Simulation summary

RPBE on r2SCAN geometries run on Mo atom occupying an Ta site in amorphous Ru₅₀Ta₅₀, site average (remark: not checked against measurements; a learned potential made the glass; only 2 sites gave a value) finished: substitution energy (against bulk Mo and bulk Ta) = 0.50 eV
HSE06 run on yttrium aluminum garnet (Y₃Al₅O₁₂), silicon replacing oxygen, each chemical potential set to the energy per atom of the pure element (remark: an unsure finite-size correction; not checked against measurements) finished: formation energy with Fermi level at valence band top (charge +6) = -9.69 eV
HSE06+rVV10 on r2SCAN+rVV10 geometries run on one Cd atom on free-standing monolayer 1H-WSe2 with two Se vacancies, one in each face and as close as they can be (remark: not checked against measurements) finished: barrier to pass through the sheet from where it lands = 2.43 eV
scalar-relativistic r2SCAN run on isolated neutral Sr–Rh diatomic system, lowest-lying state found, taken as positive with the positive pole at Rh finished: dipole moment (0.3 Å apart) = 3.24 D, dipole moment (0.35 Å apart) = 4.42 D, dipole moment (0.4 Å apart) = -1.23 D, dipole moment (0.45 Å apart) = -0.28 D, dipole moment (0.5 Å apart) = 1.77 D, dipole moment (0.6 Å apart) = -1.81 D
r2SCAN run on a-InGaO (In:Ga = 1:2), H atom (of a hydroxyl; nearest O at 0.971 and 2.34 Å; its O has In at 2.14 Å (which has 6 O), In at 2.24 Å (6 O), In at 2.31 Å (5 O)) at interstitial H (charge -1; as a hydroxyl; nearest metals In at 2.4 Å, In at 2.7 Å, In at 2.7 Å, In at 2.8 Å and In at 3.0 Å) (remark: such values missed their lab check, which had only other elements; a learned potential made the glass; it may ionize in a larger cell; metals trap two of the electrons, and in HSE06 such forms are almost never as stable as charge +1; includes a lasting rearrangement of the glass) finished: quadrupole coupling C_Q of ²H = 0.279 MHz, field-gradient asymmetry η = 0.06
ωB97M-V//ωB97X-D3(BJ) run on gas-phase ion-pair formation e⁻ + Ta(NtBu)F3 → TaF3⁻ + NtBu⁺ (rearranged) + e⁻ (remark: not checked against measurements) finished: thermochemical threshold energy at 0 K = 11.02 eV
PBEsol run on Hf₀.₅Zr₀.₅O₂ (polar orthorhombic Pca2₁) doped with Gd on 6.25% of the cation sublattice and charge-balanced by vacancies on 1.56% of O sites, (001) film, 0% biaxial strain, Hf₁₅Zr₁₅Gd₂O₆₃ SQS cell, single domain, axis 1 = long axis, axis 3 ∥ P (fluorite reference) (remark: not checked against measurements) finished: elastic constant C44 = 81 GPa, elastic constant C55 = 76 GPa, elastic constant C66 = 111 GPa
LAK run on substitutional Al at the Hf site in an amorphous HfO₂ stack between TiN(001) electrodes with 5.2 extra O/nm², within the amorphous HfO₂ layer, d = 5.6 Å from the electrode's outermost plane, interface 1, 7 O neighbours, 8.6×10¹³ cm^-2 (remark: one site in one model) finished: charge state at the electrode's Fermi level = -1 e, number of Bader electrons that the electrode gains from the defect = -0.37, Bader charge of the Al atom = 2.60 e